Calculated properties

tetragonal Zr<sub>2</sub>Ag<sub>2</sub>Al in I4/mmm, No. 139, neutral point defect V<sub>Zr</sub>
functional: DFT-r2SCAN
total magnetic moment change ΔM upon vacancy formation: 0.00 Bohr magnetons

CuSc3O6 in R-3, neutral O vacancy
functional: DFT-r2SCAN
total magnetic moment change ΔM upon vacancy formation: 2 Bohr magnetons

rhombohedral ordered SrTe<sub>0.4</sub>S<sub>0.6</sub> in R-3m, No. 166, neutral point defect V<sub>S</sub>
functional: r2SCAN+rVV10
total magnetic moment change ΔM upon vacancy formation: 0.00 Bohr magnetons

rhombohedral K<sub>12</sub>Hg<sub>2</sub>BiTe<sub>5</sub> in R-3m, No. 166, neutral point defect V<sub>Te</sub>
functional: r2SCAN+rVV10
total magnetic moment change ΔM upon vacancy formation: 0.32 Bohr magnetons

InBO3 in R32, neutral O vacancy
functional: DFT-r2SCAN
total magnetic moment change ΔM upon vacancy formation: 0.00 Bohr magnetons

PdCu2Be3 in P-3m1, neutral Cu vacancy
functional: r2SCAN+rVV10
total magnetic moment change ΔM upon vacancy formation: 0.00 Bohr magnetons

rhombohedral Mn<sub>3</sub>In<sub>2</sub>Te<sub>3</sub>O<sub>18</sub> in R32, No. 155, neutral point defect V<sub>O</sub>
functional: DFT-r2SCAN
total magnetic moment change ΔM upon vacancy formation: 0.00 Bohr magnetons

Nb7VN12 in Pm, neutral N vacancy
functional: DFT-r2SCAN
total magnetic moment change ΔM upon vacancy formation: 0.03 Bohr magnetons

triclinic CaFe<sub>4</sub>(AsO<sub>4</sub>)<sub>2</sub>(SO<sub>4</sub>)<sub>4</sub> in P-1, No. 2, neutral point defect V<sub>O</sub>
functional: r2SCAN+rVV10
total magnetic moment change ΔM upon vacancy formation: 0.00 Bohr magnetons

2H-tungsten(IV) sulfide, neutral point defect V<sub>W</sub>
functional: r2SCAN+rVV10
total magnetic moment change ΔM upon vacancy formation: 0.00 Bohr magnetons

trigonal Hf<sub>12</sub>Al<sub>4</sub>C<sub>9</sub> in P-31m, No. 162, neutral point defect V<sub>Al</sub>
functional: DFT-r2SCAN
total magnetic moment change ΔM upon vacancy formation: 0.00 Bohr magnetons

rhombohedral SrCa<sub>3</sub>Zr<sub>4</sub>O<sub>12</sub> in R3, No. 146, neutral point defect V<sub>O</sub>
functional: DFT-r2SCAN
total magnetic moment change ΔM upon vacancy formation: 0.00 Bohr magnetons

trigonal Sr<sub>3</sub>Bi<sub>4</sub>Sb<sub>2</sub>O<sub>18</sub> in P321, No. 150, neutral point defect V<sub>O</sub>
functional: r2SCAN+rVV10
total magnetic moment change ΔM upon vacancy formation: 0.00 Bohr magnetons

rhombohedral CaCoSc<sub>2</sub>SbI<sub>4</sub> in R3m, No. 160, neutral point defect V<sub>I</sub>
functional: r2SCAN+rVV10
total magnetic moment change ΔM upon vacancy formation: 1 Bohr magnetons

cubic Ac<sub>3</sub>SbTe<sub>3</sub> in P2<sub>1</sub>3, No. 198, neutral point defect V<sub>Te</sub>
functional: r2SCAN+rVV10
total magnetic moment change ΔM upon vacancy formation: 0.00 Bohr magnetons

cubic CaCu<sub>3</sub>Ti<sub>2</sub>Ta<sub>2</sub>O<sub>12</sub> in Pn-3, No. 201, neutral point defect V<sub>O</sub>
functional: DFT-r2SCAN
total magnetic moment change ΔM upon vacancy formation: -2 Bohr magnetons

rhombohedral Mn<sub>3</sub>Ni<sub>3</sub>Al<sub>2</sub> in R3m, No. 160, neutral point defect V<sub>Mn</sub>
functional: DFT-r2SCAN
total magnetic moment change ΔM upon vacancy formation: 2.94 Bohr magnetons

trigonal Na<sub>2</sub>AgTiCl<sub>6</sub> in P-31c, No. 163, neutral point defect V<sub>Ag</sub>
functional: DFT-r2SCAN
total magnetic moment change ΔM upon vacancy formation: -1 Bohr magnetons

GdCu2O4 in C2/c, neutral O vacancy
functional: DFT-r2SCAN
total magnetic moment change ΔM upon vacancy formation: 0.00 Bohr magnetons

TiMo2Ga2B4 in Immm, neutral Ga vacancy
functional: DFT-r2SCAN
total magnetic moment change ΔM upon vacancy formation: 0.00 Bohr magnetons

orthorhombic Li<sub>3</sub>Mn<sub>3</sub>O<sub>8</sub> in Pmna, No. 53, neutral point defect V<sub>O</sub>
functional: DFT-r2SCAN
total magnetic moment change ΔM upon vacancy formation: 2 Bohr magnetons

monoclinic Li<sub>2</sub>Ga<sub>2</sub>W<sub>3</sub>TeO<sub>16</sub> in P2, No. 3, neutral point defect V<sub>O</sub>
functional: DFT-r2SCAN
total magnetic moment change ΔM upon vacancy formation: 0.00 Bohr magnetons

cubic Mn<sub>3</sub>VN<sub>4</sub> in Pm-3m, No. 221, neutral point defect v<sub>N</sub>
functional: DFT-r2SCAN
total magnetic moment change ΔM upon vacancy formation: 0.11 Bohr magnetons

cubic RbBaPdTaO<sub>6</sub> in F-43m, No. 216, neutral point defect V<sub>O</sub>
functional: r2SCAN+rVV10
total magnetic moment change ΔM upon vacancy formation: 0.00 Bohr magnetons

cubic BeWO<sub>4</sub> (beryllium tungstate) in F-43m, No. 216, neutral point defect V<sub>W</sub>
functional: DFT-r2SCAN
total magnetic moment change ΔM upon vacancy formation: 0.00 Bohr magnetons

cubic In<sub>12</sub>Ga<sub>4</sub>BiP<sub>15</sub> in I-43m, No. 217, neutral point defect V<sub>In</sub>
functional: DFT-r2SCAN
total magnetic moment change ΔM upon vacancy formation: 1.87 Bohr magnetons

triclinic Cu<sub>2</sub>WMoO<sub>8</sub> in P-1, No. 2, neutral point defect V<sub>O</sub>
functional: DFT-PBEsol
total magnetic moment change ΔM upon vacancy formation: 0.51 Bohr magnetons

monoclinic InHf<sub>29</sub>N<sub>40</sub> in C2/m, No. 12, neutral point defect V<sub>N</sub>
functional: DFT-r2SCAN
total magnetic moment change ΔM upon vacancy formation: 0.00 Bohr magnetons

Ca5TeSe4 in R-3m, neutral Se vacancy
functional: r2SCAN+rVV10
total magnetic moment change ΔM upon vacancy formation: 0.00 Bohr magnetons

LiBa2OsO6 in Fm-3m, neutral O vacancy
functional: DFT-r2SCAN
total magnetic moment change ΔM upon vacancy formation: 2.15 Bohr magnetons

orthorhombic Cs<sub>2</sub>CrO<sub>4</sub> (dicesium chromate) in Pnma, No. 62, neutral point defect V<sub>O</sub>
functional: r2SCAN+U
total magnetic moment change ΔM upon vacancy formation: 0.00 Bohr magnetons

cubic Bi<sub>2</sub>O<sub>3</sub> (bismuth sesquioxide) in Pa-3, No. 205, neutral point defect V<sub>Bi</sub>
functional: DFT-r2SCAN
total magnetic moment change ΔM upon vacancy formation: 1 Bohr magnetons